According to LAK on r2SCAN geometries, an O atom (neighbours Zn at 1.86 Å (which has 4 O), Zn at 1.95 Å (4 O), In at 2.05 Å (5 O); 2.39 Å from the defect) at interstitial H (charge 0; as H on metal; nearest metals Zn at 1.8 Å, Ga at 3.1 Å, Zn at 3.2 Å, In at 3.2 Å and In at 3.3 Å) in low-density amorphous structure of InGaZnO4 at 5.24 grams per cubic centimetre (remark: a learned potential made the glass; this form is never the stable one in HSE06) has a spin-up minus spin-down s-electron count in the atomic PAW sphere of 0.007 electrons and a p-orbital spin population in the atom's PAW sphere of 0.149 electrons.